First-principles data

| compound | symmetry | system | method | density of states within about 0.4 eV of the Fermi level [states/eV per atom] | energy relative to the unstrained cell [meV/atom] | mean in-plane stress, positive in tension [GPa] |
|---|---|---|---|---|---|---|
| Mg5CdZn4Sn2 | I4/mmm | +1.6% biaxial strain in the (001) plane | PBEsol | 0.350 | 1.599 | 1.031 |